First-principles data

VW2Si6 (C222, no. 21) / GGA-PBEsol / atomic volume: 13 Å³/atom